Simulation summary

| formula | symmetry | system | functional | remark | result |
|---|---|---|---|---|---|
| Ta | P42/mnm | B trapped at a vacancy, the lowest of the inequivalent Ta sites, vacancies in equilibrium, under 1 bar each of B2H6 and H2, if no compound forms | RPBE on rescaled r²SCAN geometries | not checked against measurements; beyond the dilute limit, so only a formal value | base-10 logarithm of the solid solubility of boron at 400 °C in atoms per matrix atom -1.1; base-10 logarithm of the solid solubility of boron at 800 °C in atoms per matrix atom 1.6 |
| CoSi | P213 | interstitial B, under 1 bar each of B2H6 and H2, if no compound forms | PBEsol on rescaled r²SCAN geometries | not checked against measurements | base-10 logarithm of the solid solubility of boron at 100 °C in atoms per matrix atom -31.4; base-10 logarithm of the solid solubility of boron at 400 °C in atoms per matrix atom -15.3; base-10 logarithm of the solid solubility of boron at 800 °C in atoms per matrix atom -7.8 |
| Zr | P63/mmc | B trapped at a vacancy, vacancies in equilibrium, under 1 bar each of B2H6 and H2, if no compound forms | r²SCAN+rVV10 on rescaled r²SCAN geometries | not checked against measurements; a site further from the vacancy may bind it more; beyond the dilute limit, so only a formal value | base-10 logarithm of the solid solubility of boron at 800 °C in atoms per matrix atom -1.6 |
| cubic niobium | Im-3m, no. 229 | B bound to a monovacancy, vacancies in thermal equilibrium, B2H6 and H2 partial pressures of 1 bar each, neglecting compound formation | PBEsol on rescaled r²SCAN geometries | not checked against measurements | base-10 logarithm of the solid solubility of boron at 100 °C in atoms per matrix atom -9.2 |